According to SevenNet-l3i5 (machine-learned potential), NiAgCu2 (R3m) has an energy of formation of 0.16 eV per atom.